HSE06 + one-dimensional multiphonon theory run on monoclinic HfO2 in P21/c, technetium replacing hafnium, net spin 2 μB at charge -1 and 1 μB at charge -2 (remark: such values missed their lab check badly, and real capture can be far faster) finished: electron-capture cross section of the -1 charge state at 300 K, direct multiphonon process = 2.5e-17 cm², electron-capture cross section of the -1 charge state at 150 K, direct multiphonon process = 7e-18 cm², electron-capture cross section of the -1 charge state at 450 K, direct multiphonon process = 4.1e-17 cm², electron trapping coefficient at 300 K via direct multiphonon emission, trap charge state -1 prior to capture = 2.4e-10 cm³/s, apparent activation energy for thermally activated electron capture, from σn(T) near 300 K, capture at charge -1 = 0.04 eV